DFT results

SevenNet-l3i5 (machine-learned potential) gives monoclinic MoCrN2 in Cc, No. 9 an average volume per atom of 9.2 A^3/atom.
PET-OMAD-S (machine-learned potential) predicts that trigonal Ni2AuPtSi2 in P3m1, No. 156 (under biaxial strain of -1.5% in the (0001) plane) has a strain energy Es of 4.574 meV atom⁻¹ and an average in-plane stress (tensile positive) of -3.500 GPa.
HSE06 hybrid DFT gives orthorhombic SnPbSSe in Amm2, No. 38 a theoretical Eg (direct) of 1.134 eV.
GGA-PBEsol gives tetragonal TiLaSi in I4_1md, No. 109 a theoretical Eg of 0.00 eV.
GW (G₀W₀@PBEsol) gives anatase titanium dioxide in I4_1/amd, No. 141 (under biaxial strain of +1.5% in the (001) plane) a theoretical Eg of 3.51 eV. When unstrained TiO2 (anatase, I41/amd) is measured, the band gap is 3.2 eV (bulk value).
PET-OMat-S (machine-learned potential) gives rhombohedral CoAl (cobalt aluminide) in R-3m, No. 166 (under biaxial strain of -0.5% in the (0001) plane) a strain energy Es of 0.582 meV atom⁻¹ and an average in-plane stress (tensile positive) of -1.443 GPa.
GGA-PBEsol gives orthorhombic WTa in Cmmm, No. 65 (under biaxial strain of -1.2% in the (100) plane) an average volume per atom of 16.3 A^3/atom.
GFN1-xTB (tight binding) gives rhombohedral NbSi6C7 in R3m, No. 160 a near-Fermi-level density of states (DOS, window half-width ≈ 0.4 eV) of 0.234 states/eV per atom.
GGA-PBE predicts that monoclinic ordered Mg0.5Cd0.25Zn0.25O in Pm, No. 6 (under biaxial strain of -0.8% in the (001) plane) (remark: doubtful) has a direction-averaged hole mass mh (harmonic mean) of 0.853 m_0.
SevenNet-0 (machine-learned potential) gives CaCuS2 in P4/mmm an average volume per atom of 20.2 A^3/atom.
HSE06 hybrid DFT predicts that a freestanding sheet of MoTiSe3Te (constrained to the WMoSe3Te lattice) has a theoretical Eg of 0.00 eV.
GGA-PBE gives orthorhombic Sn8CuAu in C222, No. 21 (under biaxial strain of -2.4% in the (100) plane) a near-Fermi-level density of states (DOS, window half-width ≈ 0.2 eV) of 0.415 states/eV per atom, a strain energy Es of 9.991 meV atom⁻¹ and an average in-plane stress (tensile positive) of -2.711 GPa.
GGA-PBE gives hexagonal IrMo in P-6m2, No. 187 a near-Fermi-level density of states (DOS, window half-width ≈ 0.2 eV) of 0.796 states/eV per atom, an average electron speed at the Fermi level of 5.622 10⁵ m/s and a relative energy vs. the P-3m1 polymorph of -309.4 meV atom⁻¹.
HSE06@PBE gives a freestanding sheet of NbGaS2Se2 a theoretical Eg (direct) of 0.973 eV.
DFT-LDA predicts that rhombohedral NiSnCl6 (nickel hexachlorostannate) in R3, No. 146 (constrained to the NiSnBr6 lattice) has an electron effective mass of 5.19 m_0.
PET-OMAD-S (machine-learned potential) gives cubic HgKCl3 in Pm-3m, No. 221 a bulk modulus K of 34 GPa.